* ordered Li2Ba0.5Sr0.5O2 in C2/m: r²SCAN (remark: doubtful: it includes the strain energy of another functional's geometry) mixing energy relative to Li2SrO2 and Li2BaO2 in the P-3m1 structure 12.35 meV per atom